Relaxed structures from a DFT study of one impact of a neutral 25 eV C atom on bare monoclinic HfO2(-111); incident along the normal, on a line that passes 0.80 Å from O 1.2 Å below the top and 1.59 Å from Hf 1.2 Å below the top

They can include metastable forms, forms that only their symmetry keeps from distorting, and reference structures, such as a clean host or a free molecule. Many lattices were held, and may come from another functional. Learned potentials proposed many of the starting structures, and made any amorphous part.

A slab after an impact (1 C, 48 Hf and 96 O atoms), relaxed in r2SCAN with the first 27 atoms held:
145
Lattice="11.8704 0 0 -4.9449 11.0328 0 0 0 26" pbc="T T F"
O 7.925 3.174 2
O 2.319 6.852 2
O -3.286 10.529 2
O 10.59 0.416 2.448
O 4.985 4.093 2.448
O -0.62 7.771 2.448
O 4.385 0.5 2.553
O -1.22 4.177 2.553
O 5.045 7.855 2.553
O 8.164 0.628 2.949
Hf 9.442 2.306 2.904
O 2.559 4.306 2.949
Hf 3.837 5.984 2.904
O -3.046 7.983 2.949
Hf -1.768 9.662 2.904
O 1.771 1.988 3.136
O 8.036 5.665 3.136
O 2.431 9.343 3.136
Hf 3.791 2.556 3.16
Hf -1.815 6.234 3.16
Hf 4.451 9.911 3.16
Hf 6.25 0.095 3.445
Hf 0.579 0.316 3.425
Hf 0.645 3.773 3.445
Hf 6.844 3.994 3.425
Hf 6.911 7.45 3.445
Hf 1.239 7.671 3.425
O 5.831 2.097 3.948
O 0.226 5.775 3.948
O 6.49 9.453 3.948
O -0.575 2.204 4.153
O 5.692 5.882 4.155
O 0.085 9.557 4.154
O 8.521 3.059 4.499
O 2.916 6.75 4.497
O -2.69 10.416 4.497
O 3.726 2.895 5.128
O -1.876 6.579 5.129
O 4.389 10.257 5.129
O 6.642 0.156 5.505
O 1.037 3.839 5.506
O 7.301 7.514 5.505
O 0.238 0.273 5.74
O 6.503 3.947 5.742
O 0.897 7.622 5.744
Hf 5.48 2.024 6.063
Hf -0.12 5.701 6.062
Hf 6.143 9.378 6.062
O 4.217 0.41 6.226
O -1.391 4.09 6.222
O 4.878 7.768 6.231
Hf -0.276 2.248 6.279
Hf 5.989 5.928 6.288
Hf 0.385 9.599 6.282
Hf 8.531 3.49 6.492
O 4.051 5.345 6.543
Hf 2.93 7.166 6.497
Hf -2.677 10.847 6.49
O 9.659 1.67 6.591
O -1.552 9.026 6.589
Hf 8.39 0.09 6.767
Hf 2.79 3.773 6.769
Hf -2.821 7.45 6.767
O 1.795 1.824 7.073
O 8.046 5.5 7.073
O 2.449 9.17 7.077
O 7.234 1.915 7.285
O 1.633 5.599 7.293
O -3.978 9.279 7.279
O 4.471 2.849 7.634
O -1.14 6.517 7.631
O 5.125 10.199 7.633
O -0.222 2.679 8.316
O 6.004 6.343 8.339
O 0.424 10.02 8.323
O 8.868 3.578 8.684
O 3.282 7.255 8.705
O -2.346 10.938 8.681
O 8.05 0.004 8.909
O 2.475 3.716 8.917
O -3.167 7.37 8.902
Hf 1.452 1.736 9.187
Hf 7.708 5.416 9.191
Hf 2.102 9.087 9.195
O 0.842 7.51 9.349
O 0.17 0.169 9.352
O 6.448 3.829 9.353
Hf 7.57 2.01 9.48
Hf 1.976 5.706 9.502
Hf -3.64 9.379 9.487
O 5.621 1.418 9.744
Hf 4.519 3.276 9.687
Hf -1.096 6.945 9.666
O 6.276 8.783 9.748
Hf 5.168 10.615 9.668
O 0.033 5.097 9.758
Hf -1.242 3.485 9.876
Hf -0.593 10.836 9.884
Hf 5.044 7.167 9.952
O 9.614 1.558 10.211
O -1.607 8.913 10.212
O 4.013 5.267 10.322
O 3.199 1.671 10.429
O -2.395 5.347 10.426
O 3.83 9.017 10.481
O 0.518 2.604 10.817
O 6.76 6.253 10.817
O 1.137 9.945 10.829
O 7.586 2.438 11.472
O 1.992 6.171 11.495
O -3.602 9.857 11.451
O 4.827 3.275 11.782
O -0.768 6.981 11.781
O 5.449 10.636 11.807
O 10.291 3.402 11.983
O -0.956 10.766 12.001
O 4.764 7.18 12.168
Hf 9.268 1.526 12.537
Hf 3.58 1.744 12.483
Hf -1.974 5.394 12.482
Hf -1.995 8.87 12.544
Hf 4.11 9.16 12.522
Hf 3.67 5.216 12.585
Hf 0.457 2.964 12.778
O 2.484 3.547 12.813
Hf 6.807 6.464 12.834
O -3.08 7.137 12.831
Hf 1.026 10.318 12.795
O 3.049 10.914 12.775
O 1.681 1.22 13.014
O 8.007 4.784 13.023
O 2.266 8.584 13.019
Hf 6.644 3.139 13.089
Hf 1.021 6.881 13.084
Hf -4.604 10.612 13.064
O 5.422 1.321 13.424
O -0.136 5.011 13.407
O 11.12 1.463 13.507
O -0.151 8.776 13.546
O 5.527 4.977 13.551
C 6.42 8.486 13.669
O 8.179 2.283 13.988
O 2.561 6.033 13.991
O -3.118 9.653 13.982
O 5.626 9.344 14.244
